Simulation summary

Q: What does r²SCAN give for K₂PdCl₄ (potassium tetrachloropalladate(II)) (I4/mmm, #139) (remark: doubtful)?
A: The density of states N(E) averaged over approximately EF ± 0.2 eV is 0.188 states/eV per atom.